Calculated properties

We ran r2SCAN on HSE06 geometries on sulfur substituting for nitrogen paired with titanium substituting for aluminum in wurtzite AlN (space group P6<sub>3</sub>mc, no. 186) (charge 0, spin 1, about C3v symmetry, nucleus: N with 3 Al at 1.84 to 1.86 Å and 1 Ti at 2.04 Å, 2.04 Å from the atom with the most spin, mean of 3 alike) and found that its quadrupole coupling eQVzz/h of ¹⁴N is -0.82 MHz and its net spin on the atom (in its Voronoi cell) is 0.040 electrons.
We ran r2SCAN on HSE06 geometries on sulfur substituting for nitrogen paired with a hydrogen interstitial in cubic BN (charge +1, spin 1/2, about Cs symmetry, nucleus: N with 1 H at 1.03 Å and 3 B at 1.53 to 1.54 Å, 2.37 Å from the atom with the most spin) (remark: this charge is never the stable one) and found that its quadrupole coupling eQVzz/h of ¹⁴N is 0.35 MHz and its net spin on the atom (in its Voronoi cell) is 0.158 electrons.